Task: estimate the HSE result for a neutral Ru vacancy in RuIr3Co3 [P63/m] (28-atom cell) (remark: doubtful).
Answer: net μ_spin per cell 35.93 μB

Task: estimate the r²SCAN result for the point defect Mn_Cu in stannite-type Cu2CdSnSe4 (with 10% manganese) (remark: doubtful: the moment doesn't fit the electron count, so bands are partly filled on this k-mesh).
Answer: net μ_spin per cell 4.38 μB and max. atomic spin moment ms 4.371 μB

Q: What does GGA-PBEsol give for the point defect Pt_Ni (12-fold site) in Ni2AuCu [P4mm, tetragonal] (site fraction 1/16) (remark: doubtful)?
A: The net μ_spin per cell is 7.095 μB.

Task: estimate the LDA result for the neutral point defect V_Sb in Al7P4Sb3 [R3, rhombohedral] (periodic cell with 42 atoms) (remark: doubtful: the moment doesn't fit the electron count, so bands are partly filled on this k-mesh).
Answer: net μ_spin per cell 0.504 μB and max. atomic spin moment ms 0.124 μB